Compound & Method & Remark & Result \\
\hline
rhombohedral Tl2O(0001) grown on tetragonal CdAs2(100) & r²SCAN+rVV10 & - & work of separation 0.416 J/m²; shortest distance across 2.98 Å; interface dipole -0.284 eV \\
F-43m InP(110) on F-43m ZnTe(110) & r²SCAN+rVV10 & - & work of separation 1.25 J/m²; shortest distance across 2.33 Å; interface dipole -0.0463 eV \\
hexagonal WS2(0001) grown on orthorhombic BaTiO3(100) & r²SCAN+rVV10 & - & work of separation 0.519 J/m²; shortest distance across 2.83 Å; interface dipole -0.318 eV \\
cubic YZn(100) grown on cubic LaN(100) & r²SCAN+rVV10 & this method failed a lab check: work of separation & work of separation 1.77 J/m² \\
P42/nmc ZrO2(100) on Pna21 MgGeN2(010) & r²SCAN+rVV10 & - & work of separation 1.71 J/m²; shortest distance across 1.86 Å; interface dipole -1.48 eV \\
I4/mmm TiAl3(101) on R3m GeTe(11-20) & r²SCAN+rVV10 & this method failed a lab check: work of separation & work of separation 2.11 J/m² \\
orthorhombic Mg2SiO4(010) grown on tetragonal SnO2(100), coincidence cell 2 & r²SCAN+rVV10 & - & work of separation 1.84 J/m²; shortest distance across 1.94 Å; interface dipole -1.73 eV \\
rhombohedral Ni3S2(01-12) grown on cubic AlAs(110) & r²SCAN+rVV10 & this method failed a lab check: work of separation & work of separation 1.45 J/m² \\
hexagonal V2AlC(0001) grown on tetragonal CuAl2(110) & r²SCAN+rVV10 & - & work of separation 4.71 J/m²; shortest distance across 2.62 Å; contact potential 0.523 eV \\
tetragonal WB(001) grown on hexagonal TaB2(10-11), coincidence cell 2 & r²SCAN+rVV10 & - & work of separation 3.82 J/m²; shortest distance across 1.76 Å; contact potential 0.222 eV \\
orthorhombic BiTi8O7(010) grown on TaN(10-11) (P-6m2) & r²SCAN+rVV10 & - & work of separation 3.28 J/m²; shortest distance across 2.04 Å; contact potential -0.0435 eV \\
tetragonal ZrO2(001) grown on tetragonal CaMoO4(001) & r²SCAN+rVV10 & - & work of separation 2.04 J/m²; shortest distance across 2.36 Å; interface dipole 0.353 eV \\